First-principles data

Q: What does GGA-PBEsol give for a neutral H interstitial in Pd3AgCu2 (P4/mmm) (24-atom cell, from the pure elements)?
A: The energy of formation is -0.3 eV.

Task: estimate the r²SCAN result for a neutral Ga vacancy defect (site 3 of 3) in Ga₃HfRh₄ (#123) (32-atom supercell, elemental reference states).
Answer: energy of formation 1.4 eV